| crystal | symmetry | theory | bulk modulus [GPa] | lab value |
|---|---|---|---|---|
| orthorhombic Sc2TaN3 | Pnma | r²SCAN | 263 | - |
| tetragonal BaCaPd4Si4 | P4/mmm | r²SCAN | 71 | - |
| triclinic Y2BiGaO7 | P-1 | r²SCAN | 122 | - |
| rhombohedral Al3RuO6 | R3 | r²SCAN | 249 | - |
| SnTe | P213 | r²SCAN+rVV10 | 23 | SnTe (cubic, Fm-3m): bulk modulus 43.3 GPa (single crystal, 250 K, from single-crystal elastic constants) |
| Cs5As3O10 | P41212 | r²SCAN | 26 | - |
| monoclinic Li2BeB4C4 | P2_1/m | r²SCAN+rVV10 | 176 | - |
| Ca2HfTiO6 | R3 | r²SCAN+U | 146 | - |
| monoclinic Nb12WO33 | - | r²SCAN | 170 | - |
| rhombohedral potassium bismuthate | R-3c | r²SCAN | 62 | - |
| rhombohedral RhTi3Se6 | R-3 | r²SCAN | 73 | - |
| rhombohedral ZrSbPS2 | R3m | r²SCAN+rVV10 | 30 | - |
| tetragonal Ta5Cr2C5 | I4/mmm | r²SCAN | 223 | - |
| Nb16CuGe4C8Se8 | R3m | r²SCAN | 100 | - |
| tetragonal ordered CsI0.25Cl0.75 | P4/mmm | r²SCAN+rVV10 | 19 | - |
| ZnInSnN3 | Cc | r²SCAN+rVV10 | 150 | - |
| orthorhombic La3CTe | Pnma | GGA-PBEsol | 52 | - |
| rhombohedral BaSr2La2YTe6 | R-3m | r²SCAN+rVV10 | 45 | - |
| cubic GeV2O4 | Fd-3m | r²SCAN | 193 | - |
| orthorhombic Fe4Ir3Al | Immm | r²SCAN | 222 | - |
| monoclinic Ba4Zr4Al14Te | P2/m | r²SCAN | 36 | - |
| Zr2CO | P63/mmc | r²SCAN | 211 | - |
| tetragonal TlSe2 | I4/mcm | r²SCAN+rVV10 | 33 | - |
| rhombohedral Cu3WSbSe3 | R3m | r²SCAN | 41 | - |
| Mg3AlV8O16 | P-4m2 | r²SCAN | 185 | - |
| monoclinic Ba3Ta3O10 | C2/m | r²SCAN | 134 | - |
| orthorhombic PtAg2 | Immm | r²SCAN | 148 | - |
| monoclinic NbMo2O8F | P2_1/m | r²SCAN+rVV10 | 60 | - |
| rhombohedral NaTiTa2N4 | R-3m | r²SCAN | 194 | - |
| orthorhombic CuBS2 | Pna2_1 | r²SCAN+rVV10 | 125 | - |
| trigonal Sr5Ta4O15 | P-3m1 | r²SCAN | 137 | - |
| monoclinic Ag2SiS3 | C2/m | r²SCAN+rVV10 | 33 | - |